rhombohedral cobalt monoaluminide (CoAl) (R-3m, rhombohedral) by DFT-LDA -> density of electronic states g(E) within roughly 0.4 eV on either side of the Fermi level 1.014 states/eV per atom, near-E_F spin polarization -15.04 %, maximum local spin moment 0.366 Bohr magnetons
orthorhombic Al6 Cu5 Ir1 (Pmmm, orthorhombic) by r2SCAN+rVV10 -> density of electronic states g(E) within roughly 0.4 eV on either side of the Fermi level 0.217 states/eV per atom